When SnSi2GeO8 (P2) is calculated with MS2 (remark: doubtful: it includes the strain energy of another functional's geometry), the mixing enthalpy with respect to P2 SnGe3O8 and P2 SnSi3O8 is 11.07 meV atom⁻¹.